DFT results

compound & case & theory & remark & E$_f$(E$_F$,electrode) relative to molecular Cl$_2$ and molecular O$_2$ [eV] \\
\hline
Cl at O's lattice site in an m-HfO$_2$(010) stack between TiN(001) electrodes & 10.3 Å from the electrode's outer plane at interface 1, in the monoclinic HfO2, at a site bonded to 3 Hf, 9.4×10¹³ per cm² & DFT (r2SCAN) & one site in one model; not checked against measurements & 5.88 \\